First-principles data

When orthorhombic B3 C3 W4 (space group Amm2, no. 38) (periodic 1/1 multilayer) is calculated with PET-OMat-S (machine-learned potential) (remark: doubtful: the cells may differ in a second way, such as a distortion that only some of them made, so their differences needn't come from the stated change), the V/N is 11.5 A^3/atom. When CaCuAuSn2 (space group P2/c) (2 + 2 superlattice) is calculated with PBEsol, the K_0 is 70 GPa.